Calculated properties

* MgB2O4 [Cccm]: DFT (r2SCAN) electron effective mass m* 0.59 mₑ
* ZrCr2Mn [F-43m]: BEEF-vdW lowest optical-branch frequency at the BZ center (negative for an imaginary mode) 234.2 cm⁻¹
* Rb2KIrO6 [Fm-3m]: SevenNet-0 (machine-learned potential) vL (polycrystal) 3.010 km s⁻¹, transverse wave speed cT in a polycrystalline solid 1.196 km s⁻¹, Debye temperature from elastic constants 153.1 K
* LaLu3N2Se2F2 [Cm]: hybrid DFT (HSE06) calculated band-gap energy 2.50 eV
* CaSnTe2 [P4/mmm], -1.5% biaxial strain in the (001) plane: r2SCAN0 (remark: doubtful) calculated smallest valence-to-conduction band gap at the same k-point 1.144 eV
* SnGeSi4 [P3m1]: PET-OMAD-S (machine-learned potential) formation energy 0.09 eV atom⁻¹
* Sr2CaSe3 [P-3m1]: hybrid DFT (HSE06) calculated band-gap energy 3.06 eV
* Y2AgSn [Fm-3m]: DFT (r2SCAN) formation energy -0.59 eV atom⁻¹
* Na2Ag2TiSe4 [C222]: DFT (LDA) (remark: doubtful: it includes the strain energy of another functional's geometry) formation energy -0.72 eV atom⁻¹
* Hf2TiS3Se3 [R3]: DD-PBE0+SOC calculated smallest valence-to-conduction band gap at the same k-point 1.049 eV
* BeHF [I212121], biaxially strained by -1% in the (100) plane: DFT (r2SCAN) V/N 10.2 Å3/atom
* L10 AuCu, uniaxial strain ε = +1% along [110]: TASK electronic density of states near the Fermi level (within about 0.2 eV) 0.271 states/eV per atom, average Fermi velocity 10.71 10⁵ m/s
* SnSi3Ge4 [P3m1], 1 GPa: DFT (r2SCAN) volume change -1.323 %
* W2NbIr [P42/mmc], in the unit cell of Ta2NbIr: DFT (r2SCAN) electronic density of states near the Fermi level (within about 0.2 eV) 1.150 states/eV per atom
* MoPt2Cu [Pmmm]: mBEEF V/N 13.9 Å3/atom
* Pb2Sn2SSe3 [Pmm2]: DFT-PBEsol lowest optical-branch frequency at the BZ center (negative for an imaginary mode) -89.65 cm⁻¹
* In2Ga4PAs5 [P3m1]: DFT (r2SCAN) V/N 24.2 Å3/atom
* Ti3TaNb2W3Al3 [Imm2], +2% biaxial strain in the (001) plane: N12 (remark: without LO-TO splitting) ω_max(Γ) 393 cm⁻¹
* PtAu2Cu9 [P-3m1]: BLYP electronic density of states near the Fermi level (within about 0.4 eV) 0.288 states/eV per atom
* InGaAl2P4 [P-4m2]: hybrid DFT (HSE06) calculated band-gap energy 2.25 eV
* CaCu4Tl [F-43m]: hybrid DFT (HSE06) electronic density of states near the Fermi level (within about 0.2 eV) 0.361 states/eV per atom, isotropic shear modulus μ (Hill approximation) 33.09 GPa, isotropic Young's modulus in the Voigt–Reuss–Hill (VRH) scheme 86.73 GPa, single-crystal elastic constant C11 113.1 GPa, single-crystal elastic constant C12 58.04 GPa, single-crystal elastic constant C44 37.42 GPa
* NbTa2VC2 [Pm]: DFT-PBEsol formation energy -0.57 eV atom⁻¹
* NbVCu2Ge4 [P4mm]: DFT (LDA) (remark: doubtful: it includes the strain energy of another functional's geometry) formation energy -0.26 eV atom⁻¹
* NaIBr2 [R-3m]: DFT (LDA) electron effective mass m* 0.35 mₑ
* LiPd2Au9 [P-3m1]: DFT-PBEsol calculated band-gap energy 0.00 eV
* CuAl7 [Fmmm]: PET-OMat-S (machine-learned potential) V/N 15.8 Å3/atom
* Ta3Cu [Cmmm]: PET-OMAD-S (machine-learned potential) (remark: without LO-TO splitting) ω_max(Γ) 211 cm⁻¹
* Cu2CdSiS2Te2 [Fmm2], 2 GPa: r2SCAN+rVV10 V/N 22.3 Å3/atom
* ScCoNi2B2 [Cccm]: DFT-PBEsol formation energy -0.59 eV atom⁻¹
* Zn2SeTe [I-42d]: DFT-PBEsol incompressibility 57 GPa
* MgScNi4 [F-43m]: hybrid DFT (HSE06) formation energy -0.33 eV atom⁻¹
* BaGa2S2Se2 [Cccm]: DFT-PBEsol electron effective mass m* 0.42 mₑ